First-principles data

r²SCAN predicts that 21R-carborundum (space group R3m) has a nonpolar reference energy per atom above the polar state of 697 meV/atom.